Computed values

According to GAM, Pb substituting for Al (8-fold site) in RuRh2Al3 (space group P4/mmm) (1 in 12) has a density of states within about 0.4 eV of the Fermi level of 0.311 states/eV per atom.

At the r²SCAN+rVV10 level, Co_{Cu} (5-fold site) in CaCu2As2 (space group No. 67) (1 in 12) shows a density of states within about 0.4 eV of the Fermi level of 0.313 states/eV per atom.